Simulation summary

r2SCAN+U+rVV10 gives triclinic C₁₂H₂₀CoN₂O₁₂ in P1̄ an elastic constant (C11) of 22.1 GPa, an elastic constant (C12) of 18.7 GPa, an elastic constant (C13) of 17.6 GPa, an elastic constant (C22) of 52.7 GPa, an elastic constant (C23) of 31.5 GPa and an elastic constant (C33) of 45.3 GPa. r²SCAN gives Pd6Ag3Ge in P21/m a states at the Fermi level per eV per atom of its element (Pd 4d) of 0.37, a states at the Fermi level per eV per atom of its element (Ag 4d) of 0.064, a states at the Fermi level per eV per atom of its element (Ge 4s) of 0.078 and a states at the Fermi level per eV per atom of its element (Ge 4p) of 0.34.